First-principles data

When Nb₂Ta₃V (R-3m, no. 166) is calculated with GGA-PBEsol, the longitudinal speed of sound in a polycrystal is 4.654 km/s, the transverse speed of sound in a polycrystal is 2.089 km/s and the elastic Debye temperature is 270.2 K. We ran r²SCAN on In₄BSb₅ (Imm2, no. 44) (+1% (001) biaxial strain, out-of-plane dimension fixed) and found that its mean distance to the nearest neighbour is 2.637 Å, its shortest distance from In to its first shell of neighbours is 2.808 Å and its longest distance from In to its first shell of neighbours is 2.867 Å. We ran r²SCAN on Al₄P₃As (Pmm2, no. 25) (remark: doubtful) and found that its hole mass (harmonic mean over directions) is 0.363 m_e. When PtTe5 (P2/m) is calculated with HSEsol, the lowest optical phonon at the zone centre (negative if imaginary) is 31.38 cm⁻¹.